## Zr$_2$Pt$_2$SSe$_7$ (P3m1)
r2SCAN+D3(BJ) results
a: 3.725 Å
c-axis length: 22.69 Å

## Au$_2$In$_2$Bi (Cmc2$_1$), (100) surface plane, 8.6 Å film
N12 results
workfunction: 3.9 eV

## Ca$_2$PtGe$_2$ (C2/m), Sb dopant on a Ge site (4-fold site), 1 in 12
r2SCAN+SOC results
remark: doubtful: it includes the strain energy of another functional's geometry
substitution energy E$_{sub}$: -0.2 eV

## ordered Mg$_{0.2}$Hg$_{0.8}$Se (I$\bar{4}$m2), (100) surface plane, 4.3 Å film
hybrid DFT (HSE06) results
calculated lowest direct band-gap energy E$_{dir}$: 2.061 eV

## Na$_3$VBr$_6$ (C2)
DFT-PBEsol results
longitudinal wave velocity of the polycrystalline aggregate: 2.438 km/s
shear sound speed (polycrystalline): 1.413 km/s
Debye characteristic temperature from elastic data: 152.6 K

## ordered AlP$_{0.25}$As$_{0.75}$ (P3m1), (11$\bar{2}$0) surface plane, 4.0 Å film
DFT (LDA) results
ionization potential: 5.8 eV

## Ta3Ru4Cu (Pmmm), neutral Ta vacancy (14-fold site), 32-atom cell, from the pure elements
hybrid DFT (HSE06) results
remark: doubtful: it includes the strain energy of another functional's geometry
formation enthalpy: 3.8 eV

## Nb$_4$W$_2$RuCu (R$\bar{3}$m), Ta dopant on a W site, 1 in 8
hybrid DFT (HSE06) results
substitution energy E$_{sub}$: 0.2 eV

## Pb$_2$Sn$_8$Se$_5$Te$_5$ (P1), neutral Pb vacancy defect (next to 5 Se and 1 Te), 40-atom cell
DFT (r2SCAN) results
average outward breathing displacement of the defect's nearest neighbours: 0.015 Å
largest host-atom relaxation distance: 0.273 Å

## InGa2B2Sb5 (R3m), (11-20) surface, 4.1 Å film
DFT-PBEsol results
ionization potential: 5.0 eV

## Ba$_2$PbF$_6$ (Immm), (001) surface plane, 19.2 Å film
vdW-DF results
remark: doubtful
calculated band gap: 5.0 eV

## Ca$_2$AsI (R$\bar{3}$m), (11$\bar{2}$0) surface plane, 8.7 Å film
hybrid DFT (HSE06) results
ionization potential: 4.2 eV

## Ca2Pd3Zn (R-3m), neutral Pd-on-Zn antisite, 24-atom cell
DFT (r2SCAN) results
near-Fermi-level density of states (DOS, window half-width ≈ 0.4 eV): 0.335 states/eV per atom

## Ge$_{10}$Si$_5$C (P1), neutral Ge vacancy defect (site 5 of 10), 32-atom cell
DFT-PBEsol results
remark: doubtful: it relaxed to a cell whose proportions differ from the given one's by over 8%
near-Fermi-level density of states (DOS, window half-width ≈ 0.4 eV): 0.205 states/eV per atom

## Ta$_2$CoIrGe$_2$ (Pmc2$_1$)
DFT-PBEsol results
near-Fermi-level density of states (DOS, window half-width ≈ 0.4 eV): 0.442 states/eV per atom
energy of mixing ΔE$_{mix}$ (reference states: TaCoGe and TaIrGe, both in space group Pnma): -1.218 meV per atom

## L21 NbCo$_2$Ga, (110) surface plane, 6.2 Å film
BEEF-vdW results
workfunction: 4.6 eV

## Hf$_3$Rh$_2$In$_3$ (P31m), neutral In vacancy defect, 48-atom cell, from the pure elements
AM05 results
remark: doubtful: it includes the strain energy of another functional's geometry
formation enthalpy: 2.5 eV

## ScAlO$_3$, slab cut parallel to the (010) plane, about 8 Å thick (on the ordered crystal's own axes)
HISS+SOC results
calculated band gap: 5.6 eV

## Hf$_4$RhPd$_3$ (Pm), Ag dopant on a Pd site (site 2 of 3), 1 in 12
PET-OMat-S (machine-learned potential) results
substitution energy E$_{sub}$: 1.6 eV

## Ti$_6$CN$_3$ (P2$_1$/m)
hybrid DFT (HSE06) results
calculated band gap: 0.0 eV

## TaCuGe (Pnma), neutral Ta vacancy, 24-atom cell
DFT (r2SCAN) results
near-Fermi-level density of states (DOS, window half-width ≈ 0.4 eV): 0.330 states/eV per atom

## HfZrS$_3$Se (C2/m), 2D sheet, 2 layers
r2SCAN+D3(BJ) results
average distance from each atom to its closest neighbor: 2.566 Å
vertical distance between the top and bottom atoms: 9.003 Å
average layer spacing d$_{avg}$: 6.074 Å

## CoAl$_5$ (P$\bar{3}$m1), (11$\bar{2}$0) surface plane, 8.4 Å film
v2-sregTM results
remark: doubtful
workfunction: 4.1 eV

## Ga$_3$NAsSb (Cm), (010) surface plane, 3.8 Å film
hybrid DFT (HSE06) results
calculated band gap: 2.4 eV